First-principles data

HfTiN (hafnium titanium nitride) (P4/nmm, #129); r2SCAN meta-GGA; calculated Eg 0.00 eV
ordered Na0.5Li0.5AuF4 (C2/m, #12); PBE0; calculated Eg 5.32 eV
PbTe (P63/mmc); DD-RSH-CAM; calculated Eg 1.57 eV [experiment: PbTe (NaCl type, Fm-3m): band gap 0.29 eV (at L)]
ordered Hg0.25Cd0.75S0.5Se0.5 (Pmm2, #25), fixed HgMg3S2Se2 cell; HLE17; calculated Eg 1.42 eV
In2SiO (R-3m, #166); HSE06 hybrid DFT; calculated Eg 0.00 eV
ZnInCd3 (Cm); r2SCAN meta-GGA; calculated Eg 0.00 eV
WVSi2C4 (P3m1, #156), fixed NbWSi2C4 cell; HSE06 hybrid DFT; calculated Eg 0.00 eV
Rb2CsAt3 (P-3m1, #164), (0001) plane strained biaxially by +1%; r2SCAN meta-GGA; calculated Eg 3.57 eV
BeNa2GeS4 (I-4, #82); r2SCANh; calculated Eg 3.98 eV
La-Rh-Ga compound LaRhGa5 (P4/mmm, #123); MS1; calculated Eg 0.00 eV
AgGeP (R3m, #160); SOGGA; calculated Eg 0.29 eV
BaRhAs2 (barium rhodium arsenide) (R-3m, #166); DFT (PBEsol); calculated Eg 0.00 eV